{"formula": "CaAl2TiO6", "sg": "C2/c", "xc": "r2SCAN", "electrons per atom (filled shells, Al 3p)": 0.7, "band centre from the valence band top (filled shells, Al 3p) [eV]": -3.33, "electrons per atom (filled shells, Ti 3d)": 2.1, "band centre from the valence band top (filled shells, Ti 3d) [eV]": -2.91, "electrons per atom (filled shells, O 2p)": 5.1, "band centre from the valence band top (filled shells, O 2p) [eV]": -2.21}
{"formula": "Sr2Pb7O16", "sg": "R-3", "xc": "r2SCAN", "electrons per atom (filled shells, Pb 6s)": 1.0, "band centre from the valence band top (filled shells, Pb 6s) [eV]": -6.78, "electrons per atom (filled shells, Pb 6p)": 0.9, "band centre from the valence band top (filled shells, Pb 6p) [eV]": -3.10, "electrons per atom (filled shells, O 2p)": 4.9, "band centre from the valence band top (filled shells, O 2p) [eV]": -1.74}
{"formula": "Y2V3Ge4", "sg": "P2_1/c", "xc": "r2SCAN", "electrons per atom (filled shells, Ge 4p)": 3.1, "band centre from the Fermi level (filled shells, Ge 4p) [eV]": -2.99}
{"formula": "Cs6Au3BrCl2", "sg": "C2/m", "xc": "r2SCAN+rVV10", "electrons per atom (filled shells, Cl 3p)": 5.8, "band centre from the valence band top (filled shells, Cl 3p) [eV]": -1.81}
{"formula": "cubic Sr2NiIrO6", "xc": "r2SCAN+U", "electrons per atom (filled shells, Ni 3d)": 8.1, "band centre from the valence band top (filled shells, Ni 3d) [eV]": -3.41, "electrons per atom (filled shells, Ir 5d)": 6.0, "band centre from the valence band top (filled shells, Ir 5d) [eV]": -5.37, "electrons per atom (filled shells, O 2p)": 5.1, "band centre from the valence band top (filled shells, O 2p) [eV]": -3.08}
{"formula": "Y2AgGa3", "sg": "P3m1", "xc": "r2SCAN", "electrons per atom (filled shells, Y 4d)": 2.1, "band centre from the Fermi level (filled shells, Y 4d) [eV]": -2.42, "electrons per atom (filled shells, Ag 4d)": 9.7, "band centre from the Fermi level (filled shells, Ag 4d) [eV]": -5.41, "electrons per atom (filled shells, Ga 4s)": 1.1, "band centre from the Fermi level (filled shells, Ga 4s) [eV]": -6.80}
{"formula": "Y2RuRh3Si4", "sg": "P-4m2", "xc": "r2SCAN", "electrons per atom (filled shells, Y 4d)": 2.0, "band centre from the Fermi level (filled shells, Y 4d) [eV]": -2.92, "electrons per atom (filled shells, Ru 4d)": 7.5, "band centre from the Fermi level (filled shells, Ru 4d) [eV]": -2.72, "electrons per atom (filled shells, Rh 4d)": 8.4, "band centre from the Fermi level (filled shells, Rh 4d) [eV]": -3.47}
{"formula": "Pd3ZnSb8", "sg": "R-3", "xc": "r2SCAN", "electrons per atom (filled shells, Sb 5p)": 3.3, "band centre from the Fermi level (filled shells, Sb 5p) [eV]": -3.03}
{"formula": "PrAuAl", "sg": "Pnma", "xc": "r2SCAN", "electrons per atom (filled shells, Pr 5d)": 2.3, "band centre from the Fermi level (filled shells, Pr 5d) [eV]": -2.24, "electrons per atom (filled shells, Au 5d)": 9.5, "band centre from the Fermi level (filled shells, Au 5d) [eV]": -5.13, "electrons per atom (filled shells, Al 3p)": 2.4, "band centre from the Fermi level (filled shells, Al 3p) [eV]": -2.33}
{"formula": "Ca2CdNpO6", "sg": "R3", "xc": "r2SCAN+U", "electrons per atom (filled shells, Cd 4d)": 9.9, "band centre from the valence band top (filled shells, Cd 4d) [eV]": -6.33, "electrons per atom (filled shells, Np 6d)": 1.7, "band centre from the valence band top (filled shells, Np 6d) [eV]": -3.01, "electrons per atom (filled shells, Np 5f)": 3.5, "band centre from the valence band top (filled shells, Np 5f) [eV]": -1.24}
{"formula": "Th2(BO4)(PO4)", "sg": "P21/c", "xc": "r2SCAN", "electrons per atom (filled shells, P 3p)": 1.0, "band centre from the valence band top (filled shells, P 3p) [eV]": -5.33, "electrons per atom (filled shells, O 2p)": 4.8, "band centre from the valence band top (filled shells, O 2p) [eV]": -2.62}
{"formula": "Ca2Pd5Zn2Ga", "sg": "P4/mbm", "xc": "r2SCAN", "electrons per atom (filled shells, Pd 4d)": 9.5, "band centre from the Fermi level (filled shells, Pd 4d) [eV]": -3.04, "electrons per atom (filled shells, Zn 3d)": 10, "band centre from the Fermi level (filled shells, Zn 3d) [eV]": -7.48, "electrons per atom (filled shells, Ga 4s)": 1.3, "band centre from the Fermi level (filled shells, Ga 4s) [eV]": -6.50}
{"formula": "La4Zn3Si5", "sg": "P-6m2", "xc": "r2SCAN", "electrons per atom (filled shells, La 5d)": 2.4, "band centre from the Fermi level (filled shells, La 5d) [eV]": -2.09, "electrons per atom (filled shells, La 4f)": 0.1, "band centre from the Fermi level (filled shells, La 4f) [eV]": -1.73, "electrons per atom (filled shells, Zn 3d)": 9.9, "band centre from the Fermi level (filled shells, Zn 3d) [eV]": -7.49}
{"formula": "KBe2GaCl6", "sg": "C2/c", "xc": "r2SCAN+rVV10", "electrons per atom (filled shells, K 3p)": 6.0, "band centre from the valence band top (filled shells, K 3p) [eV]": -11.51, "electrons per atom (filled shells, Ga 4s)": 1.9, "band centre from the valence band top (filled shells, Ga 4s) [eV]": -2.15, "electrons per atom (filled shells, Ga 4p)": 0.7, "electrons per atom (filled shells, Cl 3p)": 5.4}
{"formula": "YAcCo4B4", "sg": "P4/mmm", "xc": "r2SCAN", "electrons per atom (filled shells, Y 4d)": 2.0, "band centre from the Fermi level (filled shells, Y 4d) [eV]": -3.33, "electrons per atom (filled shells, Ac 6d)": 2.2, "band centre from the Fermi level (filled shells, Ac 6d) [eV]": -3.30, "electrons per atom (filled shells, Ac 5f)": 0.4, "band centre from the Fermi level (filled shells, Ac 5f) [eV]": -3.45}
{"formula": "C3H6P2O3", "sg": "Pmn2_1", "xc": "r2SCAN+rVV10", "electrons per atom (filled shells, C 2p)": 3.0, "band centre from the valence band top (filled shells, C 2p) [eV]": -5.09, "electrons per atom (filled shells, H 1s)": 0.7, "band centre from the valence band top (filled shells, H 1s) [eV]": -5.85, "electrons per atom (filled shells, P 3p)": 2.4, "band centre from the valence band top (filled shells, P 3p) [eV]": -2.74}
{"formula": "Sc6BiP4", "sg": "Cmcm", "xc": "r2SCAN", "electrons per atom (filled shells, Sc 3d)": 1.8, "band centre from the Fermi level (filled shells, Sc 3d) [eV]": -2.49, "electrons per atom (filled shells, Bi 6s)": 1.7, "band centre from the Fermi level (filled shells, Bi 6s) [eV]": -11.26, "electrons per atom (filled shells, Bi 6p)": 4.0, "band centre from the Fermi level (filled shells, Bi 6p) [eV]": -2.78}
{"formula": "Li3TlZn4F12", "sg": "Im-3", "xc": "r2SCAN", "electrons per atom (filled shells, F 2p)": 5.8, "band centre from the valence band top (filled shells, F 2p) [eV]": -3.56}
{"formula": "LaBi3Mn8O20", "sg": "Pm", "xc": "r2SCAN+U", "electrons per atom (filled shells, Bi 6p)": 1.2, "band centre from the valence band top (filled shells, Bi 6p) [eV]": -4.23, "electrons per atom (filled shells, Mn 3d)": 4.8, "band centre from the valence band top (filled shells, Mn 3d) [eV]": -3.88, "electrons per atom (filled shells, O 2p)": 5.0, "band centre from the valence band top (filled shells, O 2p) [eV]": -3.21}
{"formula": "ThRhSi3", "sg": "I4mm", "xc": "r2SCAN", "electrons per atom (filled shells, Th 6d)": 2.8, "band centre from the Fermi level (filled shells, Th 6d) [eV]": -3.78, "electrons per atom (filled shells, Th 5f)": 0.7, "band centre from the Fermi level (filled shells, Th 5f) [eV]": -2.08, "electrons per atom (filled shells, Rh 4d)": 8.4, "band centre from the Fermi level (filled shells, Rh 4d) [eV]": -3.83}
{"formula": "Ca2NiRh3Ge4", "sg": "P-4m2", "xc": "r2SCAN", "electrons per atom (filled shells, Ge 4p)": 3.0, "band centre from the Fermi level (filled shells, Ge 4p) [eV]": -3.58}
{"formula": "SbSe2", "sg": "P-3m1", "xc": "r2SCAN+rVV10", "electrons per atom (filled shells, Sb 5s)": 1.8, "band centre from the Fermi level (filled shells, Sb 5s) [eV]": -9.19, "electrons per atom (filled shells, Sb 5p)": 2.5, "electrons per atom (filled shells, Se 4p)": 4.4, "band centre from the Fermi level (filled shells, Se 4p) [eV]": -2.77}
{"formula": "Zr6Cu5Al", "sg": "Immm", "xc": "r2SCAN", "electrons per atom (filled shells, Zr 4d)": 3.2, "band centre from the Fermi level (filled shells, Zr 4d) [eV]": -1.99, "electrons per atom (filled shells, Cu 3d)": 9.6, "band centre from the Fermi level (filled shells, Cu 3d) [eV]": -3.34, "electrons per atom (filled shells, Al 3p)": 2.6, "band centre from the Fermi level (filled shells, Al 3p) [eV]": -2.50}
{"formula": "PbTiO3", "sg": "C2/c", "xc": "r2SCAN", "electrons per atom (filled shells, O 2p)": 4.9, "band centre from the valence band top (filled shells, O 2p) [eV]": -2.35}
{"formula": "Na2Pd(SO4)2", "sg": "P-1", "xc": "r2SCAN", "electrons per atom (filled shells, Pd 4d)": 8.6, "band centre from the valence band top (filled shells, Pd 4d) [eV]": -1.30, "electrons per atom (filled shells, S 3p)": 1.2, "band centre from the valence band top (filled shells, S 3p) [eV]": -7.09, "electrons per atom (filled shells, O 2p)": 4.9, "band centre from the valence band top (filled shells, O 2p) [eV]": -3.93}
{"formula": "Mn", "sg": "Cmcm", "xc": "r2SCAN", "electrons per atom (filled shells, Mn 3d)": 5.6, "band centre from the Fermi level (filled shells, Mn 3d) [eV]": -3.43}
{"formula": "CrRu3Si2", "sg": "P4/mmm", "xc": "r2SCAN", "electrons per atom (filled shells, Cr 3d)": 4.8, "band centre from the Fermi level (filled shells, Cr 3d) [eV]": -2.14, "electrons per atom (filled shells, Ru 4d)": 7.5, "band centre from the Fermi level (filled shells, Ru 4d) [eV]": -3.06, "electrons per atom (filled shells, Si 3p)": 2.6, "band centre from the Fermi level (filled shells, Si 3p) [eV]": -5.10}
{"formula": "ZrTi5Ga3", "sg": "P6_3/mcm", "xc": "r2SCAN", "electrons per atom (filled shells, Zr 4d)": 3.3, "band centre from the Fermi level (filled shells, Zr 4d) [eV]": -1.58, "electrons per atom (filled shells, Ti 3d)": 2.9, "band centre from the Fermi level (filled shells, Ti 3d) [eV]": -1.39, "electrons per atom (filled shells, Ga 4s)": 1.2, "band centre from the Fermi level (filled shells, Ga 4s) [eV]": -6.81}
{"formula": "Y2PtGe", "sg": "P21/m", "xc": "r2SCAN", "electrons per atom (filled shells, Ge 4p)": 3.3, "band centre from the Fermi level (filled shells, Ge 4p) [eV]": -2.28}
{"formula": "CaLa2PdIn3Ge2", "sg": "Amm2", "xc": "r2SCAN", "electrons per atom (filled shells, In 5s)": 1.1, "band centre from the Fermi level (filled shells, In 5s) [eV]": -5.78, "electrons per atom (filled shells, In 5p)": 2.1, "band centre from the Fermi level (filled shells, In 5p) [eV]": -2.91, "electrons per atom (filled shells, Ge 4s)": 1.4, "band centre from the Fermi level (filled shells, Ge 4s) [eV]": -8.47}
{"formula": "MgNb2Rh3Bi3", "sg": "Cc", "xc": "r2SCAN", "electrons per atom (filled shells, Nb 4d)": 4.1, "band centre from the valence band top (filled shells, Nb 4d) [eV]": -2.16, "electrons per atom (filled shells, Rh 4d)": 8.4, "band centre from the valence band top (filled shells, Rh 4d) [eV]": -2.75, "electrons per atom (filled shells, Bi 6s)": 1.6, "band centre from the valence band top (filled shells, Bi 6s) [eV]": -11.41}
{"formula": "CsFeVF6", "sg": "Imma", "xc": "r2SCAN+U", "electrons per atom (filled shells, F 2p)": 5.7, "band centre from the valence band top (filled shells, F 2p) [eV]": -5.35}